crystal	case	theory	remark	core-level Ti 2p3/2 binding energy (from the Fermi level, calibrated to one measured line) [eV]
bare TiSi2 (001) substrate (C54 phase)	surface Ti atom (bonded to 7 Si, and to O of the adsorbate; 0.1 Å below the adsorbate-free surface's top heavy atom) beside reacted W(CO)6 (split into C6O5W (on Si and Ti) and O (on Si and Ti)), adsorbed at an areal density of 0.64/nm²	PBEsol ΔSCF on r²SCAN+rVV10 geometries	its lab check passed, but had no case like this; the thin slab distorts; the surface is metastable, as it has a lower form; its calibration, in a metal, may not carry over; other products may be lower	453.81
bare TiN(100)	surface Ti atom (bonded to 5 N, and to I of the adsorbate; level with the adsorbate-free surface's top heavy atom) beside reacted HI (split into I (on Ti) and H (on Ti)), coverage 0.86 per nm²	RPBE ΔSCF on r²SCAN+rVV10 geometries	its lab check passed, but had no case like this; its calibration, in a metal, may not carry over; other products may be lower	455.03